Calculated properties

When β-Si3N4(0001) with 6.0 F and 6.0 NH per nm², after adsorbing 4.0 HF per nm² (1.50 nm² cell) is calculated with r2SCAN+rVV10 (remark: a rebuilt layer, which a real surface needn't reach), the mean Bader charge of lifted surface Si bonded to 1 F from the added atoms, before modification is 3.27 e, the mean net Bader charge after modification, lifted surface Si atoms bonded to 1 added F atoms is 3.30 e, the average length of the intact Si–N back bonds before surface modification (lifted surface Si bonded to 1 added F) is 1.704 Å and the average post-modification Si–N bond distance over the unbroken backbonds of lifted surface Si coordinated to 1 added F is 1.703 Å.

We ran r2SCAN on r2SCAN+rVV10 geometries on a surface Ru atom (bonded to 9 Ru, and to F of the adsorbate; level with the adsorbate-free surface's top heavy atom) beside intact adsorbed SiMe3F on bare Ru(0001) (coverage 0.99 per nm²) (remark: at best metastable, as a reacted form is lower) and found that its ground-state QTAIM charge of Ru is 0.09 e and its Bader charge on core-ionised Ru, counting the hole's positive charge is -0.19 e.